Calculated properties

Task: estimate the r2SCAN+DMFT at 600 K with a fixed double counting, paramagnetic result for tetragonal Ni-Pd-Cu compound NiPd$_{2}$Cu (I4/mmm) (double counting: fixed, bands: r2scan, kelvin: 600).
Answer: DMFT-calculated electronic gap of the paramagnet 0.0 eV, max. long-lived local moment m$_{z}$ (DMFT, PM phase) 0.63 μ_B and max. local √⟨m_z²⟩ (DMFT) 1.04 μ_B